Simulation summary

Au<sub>6</sub>Ge<sub>2</sub>SiSr<sub>3</sub> (P-3m1, #164) / r²SCAN / 5d-projected electron count per Au site in the occupied bands: 9.7 / centroid of the occupied Au 5d PDOS (E<sub>F</sub> = 0): -4.98 eV / 4s-projected electron count per Ge site in the occupied bands: 1.7 / centroid of the occupied Ge 4s PDOS (E<sub>F</sub> = 0): -8.26 eV / 4p-projected electron count per Ge site in the occupied bands: 3.3 / centroid of the occupied Ge 4p PDOS (E<sub>F</sub> = 0): -2.48 eV
Ge<sub>6</sub>Os<sub>7</sub>Yb<sub>4</sub> (Im-3m, #229) / r²SCAN / 4s-projected electron count per Ge site in the occupied bands: 1.2 / centroid of the occupied Ge 4s PDOS (E<sub>F</sub> = 0): -9.08 eV / 4p-projected electron count per Ge site in the occupied bands: 2.7 / centroid of the occupied Ge 4p PDOS (E<sub>F</sub> = 0): -3.43 eV
AuInZr<sub>2</sub> (Pmmm, #47) / r²SCAN / 5p-projected electron count per In site in the occupied bands: 2.4 / centroid of the occupied In 5p PDOS (E<sub>F</sub> = 0): -2.78 eV
Ag<sub>2</sub>CaSr<sub>5</sub> (Immm, #71) / r²SCAN / 4d-projected electron count per Ag site in the occupied bands: 9.9 / centroid of the occupied Ag 4d PDOS (E<sub>F</sub> = 0): -5.15 eV
Sr4Se3S (R-3m) / r2SCAN+rVV10 / 4p-projected electron count per Se site in the occupied bands: 5.5 / barycentre of the filled part of the Se 4p band referenced to the valence band edge E<sub>v</sub>: -1.14 eV / 3p-projected electron count per S site in the occupied bands: 5.5 / barycentre of the filled part of the S 3p band referenced to the valence band edge E<sub>v</sub>: -1.44 eV
Hf10FeSb5 (I422) / r²SCAN / 5p-projected electron count per Sb site in the occupied bands: 3.5 / centroid of the occupied Sb 5p PDOS (E<sub>F</sub> = 0): -4.09 eV
Mn<sub>2</sub>O<sub>8</sub>PaY (C2, #5) / r2SCAN+U / 5f-projected electron count per Pa site in the occupied bands: 1.5 / barycentre of the filled part of the Pa 5f band referenced to the valence band edge E<sub>v</sub>: -1.93 eV / 2p-projected electron count per O site in the occupied bands: 4.8 / barycentre of the filled part of the O 2p band referenced to the valence band edge E<sub>v</sub>: -2.52 eV
Al<sub>8</sub>Cr<sub>4</sub>Nd (I4/mmm, #139) / r²SCAN / 5d-projected electron count per Nd site in the occupied bands: 2.4 / centroid of the occupied Nd 5d PDOS (E<sub>F</sub> = 0): -2.47 eV / 3d-projected electron count per Cr site in the occupied bands: 5.1 / centroid of the occupied Cr 3d PDOS (E<sub>F</sub> = 0): -2.44 eV / 3p-projected electron count per Al site in the occupied bands: 2.2 / centroid of the occupied Al 3p PDOS (E<sub>F</sub> = 0): -3.58 eV
TiPd3In (C2/c) / r²SCAN / 5p-projected electron count per In site in the occupied bands: 2.4 / centroid of the occupied In 5p PDOS (E<sub>F</sub> = 0): -3.33 eV
Ba<sub>5</sub>OP<sub>2</sub>Se (Cmc2<sub>1</sub>, #36) / r2SCAN+rVV10 / 5p-projected electron count per Ba site in the occupied bands: 5.9 / barycentre of the filled part of the Ba 5p band referenced to the valence band edge E<sub>v</sub>: -13.15 eV / 3p-projected electron count per P site in the occupied bands: 4.9 / barycentre of the filled part of the P 3p band referenced to the valence band edge E<sub>v</sub>: -0.84 eV / 2p-projected electron count per O site in the occupied bands: 5.2 / barycentre of the filled part of the O 2p band referenced to the valence band edge E<sub>v</sub>: -2.84 eV
CaMo6Te6 (P-6) / r2SCAN+rVV10 / 4d-projected electron count per Mo site in the occupied bands: 5.2 / centroid of the occupied Mo 4d PDOS (E<sub>F</sub> = 0): -3.09 eV / 5s-projected electron count per Te site in the occupied bands: 1.8 / centroid of the occupied Te 5s PDOS (E<sub>F</sub> = 0): -12.03 eV / 5p-projected electron count per Te site in the occupied bands: 4.4 / centroid of the occupied Te 5p PDOS (E<sub>F</sub> = 0): -3.57 eV
La<sub>3</sub>O<sub>12</sub>RuSr<sub>3</sub>Zn<sub>2</sub> (Cm, #8) / r²SCAN / 4d-projected electron count per Ru site in the occupied bands: 5.5 / barycentre of the filled part of the Ru 4d band referenced to the valence band edge E<sub>v</sub>: -4.81 eV / 2p-projected electron count per O site in the occupied bands: 5.0 / barycentre of the filled part of the O 2p band referenced to the valence band edge E<sub>v</sub>: -2.82 eV
BrCs<sub>2</sub>N<sub>3</sub> (P4/mbm, #127) / r2SCAN+rVV10 / 5p-projected electron count per Cs site in the occupied bands: 6.0 / barycentre of the filled part of the Cs 5p band referenced to the valence band edge E<sub>v</sub>: -7.21 eV / 2p-projected electron count per N site in the occupied bands: 3.3 / barycentre of the filled part of the N 2p band referenced to the valence band edge E<sub>v</sub>: -3.89 eV / 4p-projected electron count per Br site in the occupied bands: 5.8 / barycentre of the filled part of the Br 4p band referenced to the valence band edge E<sub>v</sub>: -1.26 eV
Cu<sub>6</sub>Ga<sub>3</sub>Zn (P2<sub>1</sub>/m, #11) / r²SCAN / 4p-projected electron count per Ga site in the occupied bands: 2.7 / centroid of the occupied Ga 4p PDOS (E<sub>F</sub> = 0): -4.31 eV
K<sub>2</sub>O<sub>5</sub>S<sub>2</sub> (P2<sub>1</sub>/m, #11) / r²SCAN / 3p-projected electron count per K site in the occupied bands: 6.0 / barycentre of the filled part of the K 3p band referenced to the valence band edge E<sub>v</sub>: -12.26 eV / 3p-projected electron count per S site in the occupied bands: 2.1 / barycentre of the filled part of the S 3p band referenced to the valence band edge E<sub>v</sub>: -5.99 eV / 2p-projected electron count per O site in the occupied bands: 4.8 / barycentre of the filled part of the O 2p band referenced to the valence band edge E<sub>v</sub>: -3.72 eV
SrMgRh (P4/nmm) / r²SCAN / 4d-projected electron count per Rh site in the occupied bands: 9.1 / centroid of the occupied Rh 4d PDOS (E<sub>F</sub> = 0): -1.54 eV